vdW-DF gives zincblende magnesium selenide (space group F$\bar{4}$3m) (+3% equibiaxial strain in (001), other strain components zero) an energy relative to the unstrained cell of 13.82 meV/atom and a mean in-plane stress, positive in tension of 2.421 GPa.